Calculations on the ligand transfer O* + POCl3 → O-POCl2* + Cl*, which hands Cl to a top Mo atom (originally bonded to 6 O) on pristine α-MoO₃(010) (A = 1.29 nm² per surface cell) with rev-vdW-DF2//r2SCAN+rVV10 (remark: not checked against measurements; the slab may be too thin) yield an adsorption energy before reaction (negative if bound) of -0.38 eV and a reaction energy (from the separated reactants to the product) of 0.37 eV.
With RPBE//r2SCAN+rVV10, we obtain for the reaction O-SiH3* + MeOH → O-SiH2(OMe)* + H2 (co-reactant's ligand exchange; following O-H* + SiH3(NiPr2) → O-SiH3* + HNiPr2; the grafted Si is bonded to one O of the surface) on α-cristobalite SiO2(101) with 4.9 single silanols per nm² (1.63 nm² cell) (remark: not checked against measurements) an adsorption energy before reaction (negative if bound) of -0.26 eV, a reaction energy (from the separated reactants to the separated products) of -0.83 eV, a reaction energy (from the separated reactants to the adsorbed products, before desorption) of -0.85 eV and a desorption energy of the gaseous product of 0.02 eV.
With RPBE//r2SCAN+rVV10, we obtain for the ligand transfer F* + Ga(CH3)3 → CH3* + GaF(CH3)2, which hands CH3 to a top Sc atom (originally bonded to 5 F) on fivefold site of ScF₃(100) (A = 1.62 nm² per surface cell) (remark: not checked against measurements) an adsorption energy before reaction (negative if bound) of 0.06 eV, a reaction energy (from the separated reactants to the separated products) of 1.59 eV, a reaction energy (from the separated reactants to the adsorbed products, before desorption) of 1.10 eV and a desorption energy of the gaseous product of 0.49 eV.
Calculations on the etch step *Y + *OH + HBr(g) → *Y-Br + H2O(g) (HBr turning OH into H2O; once the site has reacted with 1 HBr) on Y₂O₃(111) (bixbyite, Ia-3, clean surface) (1.94 nm² slab model) with HSE06-D3(BJ)//r2SCAN+rVV10 (remark: not checked against measurements) yield an adsorption energy before reaction (negative if bound) of -0.42 eV, a reaction energy (from the separated reactants to the separated products) of -0.59 eV, a reaction energy (from the separated reactants to the adsorbed products, before desorption) of -1.20 eV and a desorption energy of the gaseous product of 0.62 eV.
Calculations on the reaction O-Co(C5H5)* + H2O → O-Co(OH)* + CpH (co-reactant's ligand exchange; following O-H* + CoCp2 → O-Co(C5H5)* + CpH; the grafted Co is bonded to two O of the surface) on hydroxylated (-111) surface of monoclinic HfO₂, bearing 2.3 terminal and 2.3 bridging OH groups per square nanometre (lateral cell area of 1.31 nm²) with r2SCAN+rVV10 (remark: not checked against measurements) yield an adsorption energy before reaction (negative if bound) of -1.35 eV, a reaction energy (from the separated reactants to the separated products) of 0.58 eV, a reaction energy (from the separated reactants to the adsorbed products, before desorption) of -0.93 eV and a desorption energy of the gaseous product of 1.51 eV.
With r2SCAN+rVV10, we obtain for the reaction H2(g) + CH3* → H* + CH4(g) (exchange with a surface group; the molecule's H atom bonds to the surface group's C atom, and the rest of the molecule stays on the surface) at a surface Ga atom on otherwise clean GaAs(001)-c(4×4)α (a neighbouring As bears H, the dimer is the middle one of its block, 1.28 nm² cell) (remark: not checked against measurements) an adsorption energy before reaction (negative if bound) of -0.06 eV, a reaction energy (from the separated reactants to the separated products) of 0.60 eV, a reaction energy (from the separated reactants to the separated products, at the best site found) of -0.30 eV, a reaction energy (from the separated reactants to the adsorbed products, before desorption) of 0.41 eV and a desorption energy of the gaseous product of 0.19 eV.
With r2SCAN+rVV10, we obtain for the reaction O-AlEt2* + O3 → O-AlEt(OOOEt)* (oxidant's insertion; following O-H* + AlEt3 → O-AlEt2* + C2H6; the grafted Al is bonded to one O and one OH of the surface) on α-phase Al₂O₃(0001) surface after hydroxylation, with an areal density of bridging OH of 15.3 nm⁻² (lateral cell area of 1.37 nm²) (remark: not checked against measurements; an electron probably moves on adsorption; the surface has already gained unpaired spins) an adsorption energy before reaction (negative if bound) of -1.80 eV.
With r2SCAN+rVV10, we obtain for the reaction TaCl5 → TaCl4* + Cl* (dissociative adsorption) on clean TiN(100) (lateral cell area of 1.16 nm²) (remark: not checked against measurements) an adsorption energy before reaction (negative if bound) of -4.63 eV and a reaction energy (from the separated reactants to the product) of -4.60 eV.
With RPBE//r2SCAN+rVV10, we obtain for the reaction TiCl4 → TiCl3* + Cl* (dissociative adsorption) on clean buckled-dimer Ge(100)-p(2×2) (lateral cell area of 1.28 nm²) (remark: not checked against measurements) an adsorption energy before reaction (negative if bound) of 0.25 eV, a reaction energy (from the separated reactants to the product) of -0.17 eV and a reaction energy (from the separated reactants to the product, at the best site found) of 0.01 eV.
With HSE06-D3(BJ)//r2SCAN+rVV10, we obtain for the ligand transfer F* + BCl3 → Cl* + BFCl2, which hands Cl to a top Ga atom (originally bonded to 3 F and 2 O) on fluorinated β-Ga₂O₃(010), θ(F) = 11.6 nm⁻² (A = 1.37 nm² per surface cell) (remark: not checked against measurements; the surface is metastable, as it has a lower form) an adsorption energy before reaction (negative if bound) of -1.49 eV.
With rev-vdW-DF2//r2SCAN+rVV10, we obtain for the etch step (*Si)3SiCl + H(g) → (*Si)2SiHCl + *Si• (H• breaking the Si-Si back bond) on Si(111), with one Cl on each top Si atom (1.15 nm² cell) (remark: not checked against measurements) an adsorption energy before reaction (negative if bound) of -0.06 eV and a reaction energy (from the separated reactants to the product) of -0.70 eV.
With rev-vdW-DF2//r2SCAN+rVV10, we obtain for the reaction N-AlMe2* + NH2 → N-AlMe(CH2)* + NH3 (hydrogen abstraction by a radical; following N-H* + AlMe3 → N-AlMe2* + CH4; the grafted Al is bonded to one N and one NH2 of the surface) on (10-10) surface of AlN with one NH₂ group on each outermost aluminum atom and one hydrogen atom on each outermost nitrogen atom (lateral cell size 0.93 nm²) (remark: not checked against measurements) an adsorption energy before reaction (negative if bound) of -0.38 eV.
With rev-vdW-DF2//r2SCAN+rVV10, we obtain for the reaction Si2H6(g) → SiH3* + SiH3* (dissociative adsorption; SiH3 goes to the Sb atom and SiH3 to the Ga atom) at two bonded surface atoms (bare Ga and bare Sb) on clean GaSb(110) surface (lateral cell area of 1.58 nm²) (remark: not checked against measurements) an adsorption energy before reaction (negative if bound) of -0.48 eV and a reaction energy (from the separated reactants to the product) of -0.71 eV.
With RPBE//r2SCAN+rVV10, we obtain for the etch step *ZnF + HF(g) → *ZnF-F + H (on 1 O), where F is shared with Zn and Zn (HF splitting its H-F bond) on wurtzite ZnO(10-10), fluorinated, F coverage 11.9 nm⁻² (r(Zn–O) 1.88, 1.93 and 1.99 Å, r(Zn–F) 2.05 Å in the initial state, 1.34 nm² cell) (remark: not checked against measurements; the surface is metastable, as it has a lower form) an adsorption energy before reaction (negative if bound) of 0.03 eV and a reaction energy (from the separated reactants to the product) of -0.11 eV.
With RPBE//r2SCAN+rVV10, we obtain for the etch step (*Ge)(*Si)(*SiH)GeH + HF(g) → (*Ge)(*Si)GeHF + *SiH2 (HF breaking the Ge-Si dimer bond) on hydrogen-passivated Si₀.₅Ge₀.₅(100)-2×1 surface with a single H bonded to every dimer atom (reacting Ge with initial Ge–H 1.54 Å, Ge–Si 2.40 and 2.46 Å and Ge–Ge 2.44 Å, 2.46 Å bond cleaved, 1.22 nm² supercell) (remark: not checked against measurements; one random arrangement of the alloy) an adsorption energy before reaction (negative if bound) of 0.03 eV and a reaction energy (from the separated reactants to the product) of -0.12 eV.
With HSE06-D3(BJ)//r2SCAN+rVV10, we obtain for the reaction H2(g) + C2H5* → H* + C2H6(g) (exchange with a surface group; the molecule's H atom bonds to the surface group's C atom, and the rest of the molecule stays on the surface) at a surface In atom on otherwise uncovered (11-20) surface of InN (neighbouring N atom carrying H, lateral cell area 1.40 nm²) (remark: not checked against measurements) an adsorption energy before reaction (negative if bound) of -0.17 eV, a reaction energy (from the separated reactants to the separated products) of -0.16 eV, a reaction energy (from the separated reactants to the adsorbed products, before desorption) of -0.61 eV and a desorption energy of the gaseous product of 0.44 eV.
Calculations on the reaction N-SiH2(NEt2)* + NH2 → N-SiH(NH2)(NEt2)* + H (ligand's substitution by a radical; following N-H* + SiH2(NEt2)2 → N-SiH2(NEt2)* + HNEt2; the grafted Si is bonded to one NH of the surface) on β-Si3N4(0001) with 6.0 NH2 and 6.0 NH per nm² (1.50 nm² cell) with HSE06-D3(BJ)//r2SCAN+rVV10 (remark: not checked against measurements; an electron probably moves on adsorption; the surface has already gained unpaired spins) yield an adsorption energy before reaction (negative if bound) of -0.54 eV.
With HSE06-D3(BJ)//r2SCAN+rVV10, we obtain for the ligand transfer F* + Hacac → acac* + HF, which hands acac to a top In atom (originally bonded to 3 O and 3 F) on fluorinated bixbyite In₂O₃(111) with 3.4 F/nm² (A = 1.78 nm² per surface cell) (remark: not checked against measurements; the reagent may bind far more strongly at the surface's O) an adsorption energy before reaction (negative if bound) of -0.88 eV.
With RPBE//r2SCAN+rVV10, we obtain for the etch step H2O2(g) → H2O (near the surface, with no covalent bond to it) + O (on a further C and a further H), with the surface's C-H parted (the first reaction of H2O2 near the C-C dimer bond of (*C)2(*CH)CH) on diamond(100)-(2×1), with one H on each dimer atom (1.01 nm² cell) (remark: not checked against measurements) an adsorption energy before reaction (negative if bound) of 0.10 eV and a reaction energy (from the separated reactants to the product) of -2.48 eV.
With RPBE//r2SCAN+rVV10, we obtain for the reaction O-SnCl3* + H2O → O-SnCl2(OH)* + HCl (co-reactant's ligand exchange; following O-H* + SnCl4 → O-SnCl3* + HCl; the grafted Sn is bonded to one O and one OH of the surface) on OH-terminated amorphous InGaZnO₄ (6.9 OH nm⁻²) (lateral cell size 1.16 nm²) (remark: not checked against measurements; includes a rearrangement of the surface; one patch of a glass that a learned potential made; other bonds change too) an adsorption energy before reaction (negative if bound) of -0.41 eV.
Calculations on the etch step HCl(g) → Cl (on 1 In) + H (on 1 As) (HCl splitting its H-Cl bond, starting over In and As) on clean InAs(110) surface (1.57 nm² slab model) with RPBE//r2SCAN+rVV10 (remark: not checked against measurements) yield an adsorption energy before reaction (negative if bound) of -0.10 eV, a reaction energy (from the separated reactants to the product) of -0.52 eV and an energy of the same dissociation (from the separated reactants to its lowest product found, which may be bonded otherwise than in the equation) of -0.69 eV.
With RPBE//r2SCAN+rVV10, we obtain for the reaction Cu(acac)2 → Cu(acac)* + acac* (dissociative adsorption) on clean Co(0001) (lateral cell area of 0.84 nm²) (remark: not checked against measurements; a bond of the adsorbed molecule has already changed) an adsorption energy before reaction (negative if bound) of 0.66 eV.
Calculations on the reaction NH3(g) + CH3* → NH2* + CH4(g) (exchange with a surface group; the molecule's H atom bonds to the surface group's C atom, and the rest of the molecule stays on the surface) at a surface Ga atom on otherwise clean GaN(10-10) with one In atom in the nearest like top site that isn't bonded to the site (neighbouring N atom carrying H, lateral cell area 1.32 nm²) with HSE06-D3(BJ)//r2SCAN+rVV10 (remark: not checked against measurements) yield an adsorption energy before reaction (negative if bound) of -1.64 eV, a reaction energy (from the separated reactants to the separated products) of -0.86 eV, a reaction energy (from the separated reactants to the adsorbed products, before desorption) of -1.15 eV and a desorption energy of the gaseous product of 0.29 eV.
With ωB97M-V//r2SCAN+rVV10, we obtain for the reaction O-La(C5H5)2* + H2O → O-La(C5H5)(OH)* + CpH (co-reactant's ligand exchange; following O-H* + LaCp3 → O-La(C5H5)2* + CpH; the grafted La is bonded to one O and two OH of the surface) on hydroxylated hexagonal La2O3(0001), with 10.0 OH per nm² (1.20 nm² cell) (remark: not checked against measurements; the reference surface relaxed to a lower form; the surface rearranged as it relaxed) an adsorption energy before reaction (negative if bound) of -0.94 eV, a reaction energy (from the separated reactants to the separated products) of 0.26 eV, a reaction energy (from the separated reactants to the adsorbed products, before desorption) of -0.38 eV and a desorption energy of the gaseous product of 0.64 eV.
Calculations on the ligand transfer F* + HfCl4 → Cl* + HfFCl3, which hands Cl to a top La atom (originally bonded to 9 F) on LaF₃ (0001) surface (A = 1.33 nm² per surface cell) with rev-vdW-DF2//r2SCAN+rVV10 (remark: not checked against measurements) yield an adsorption energy before reaction (negative if bound) of -1.54 eV, a reaction energy (from the separated reactants to the separated products) of -0.31 eV, a reaction energy (from the separated reactants to the adsorbed products, before desorption) of -1.69 eV and a desorption energy of the gaseous product of 1.38 eV.
With RPBE//r2SCAN+rVV10, we obtain for the etch step ClF3(g) → ClF (near the surface, with no covalent bond to it) + F (on 1 As) + F (on 1 In) (ClF3 breaking its Cl-F bond) on clean In₀.₅Ga₀.₅As(110) surface (1.46 nm² slab model) (remark: not checked against measurements; the alloy is an ordered stand-in) an adsorption energy before reaction (negative if bound) of 0.06 eV.
With ωB97M-V//r2SCAN+rVV10, we obtain for the ligand transfer F* + Si(CH3)4 → CH3* + SiF(CH3)3, which hands CH3 to a top Hf atom (originally bonded to 6 F) on amorphous HfOF2 (1.39 nm² cell) (remark: not checked against measurements; one site of one small amorphous model) an adsorption energy before reaction (negative if bound) of -0.85 eV, a reaction energy (from the separated reactants to the separated products) of 0.67 eV, a reaction energy (from the separated reactants to the adsorbed products, before desorption) of -0.08 eV and a desorption energy of the gaseous product of 0.75 eV.